Simulation summary

[r2SCAN-L] RbKH2Cl4 (I422): ΔE_mix vs. I4/mcm KHCl2 and I4/mcm RbHCl2 = 3.442 meV/atom